[r²SCAN] monoclinic HgPdF₄ (P2₁/c): mean spins with what they induce (Pd) = 2 μB
[r²SCAN] monoclinic NaTl₃Tc₂O₈ (C2/m): net magnetic moment = 0.1 μB per atom